DFT-r2SCAN run on MgHfBi (P4/nmm) finished: enthalpy of formation = -0.31 eV per atom
DFT-r2SCAN run on MgRu2Si2 (P4/mbm, No. 127) finished: bulk modulus B0 = 198 GPa